Calculated properties

HISS gives a regular Si-Si bond with added 2 H near the interface of SiO2 on Si(001) (model 2) (1.9 Å from interface 1 on the Si side) (remark: one site in one model; a metastable level in HSE06; the same calculation in HSE06 missed its lab check) a transition level above valence band of Si (+2/+1) of 0.38 eV.
DFT-r2SCAN gives a threefold-coordinated Si atom (Si_3≡Si•) near the interface of HfO<sub>2</sub>/SiO<sub>2</sub> on Si(001) (at a depth of 0.7 Å in Si, measured from interface 4 between its lower (001) face and SiO<sub>2</sub>) (remark: one site in one model; the same calculation in HSE06 failed its lab check) a transition level above valence band of Si (0/-1) of 0.53 eV.